Simulation summary

| Crystal | Symmetry | System | Theory | Result |
|---|---|---|---|---|
| ScInNa2S4 | P-3m1, no. 164 | - | LAK | atomic volume 21.1 Å³/atom |
| LaPbSbO6 | P312 | at 20 GPa | HSE06 | calculated bandgap energy 4.20 eV |